Computed values

According to r2SCAN, a Zn atom (neighbours O at 1.89, 2.06, 2.07, 2.07 and 2.31 Å; nearest metal In at 2.98 Å; 3.09 Å from the defect) at interstitial H (charge +1; as a hydroxyl; nearest metals Zn at 2.3 Å, In at 2.5 Å, Zn at 2.6 Å, Ga at 2.6 Å and Zn at 2.8 Å) in InGaZnO₄ in the amorphous state (remark: such values missed their lab check; a learned potential made the glass) has a quadrupole coupling C_Q of ⁶⁷Zn of -16.9 MHz and a field-gradient asymmetry η of 0.34.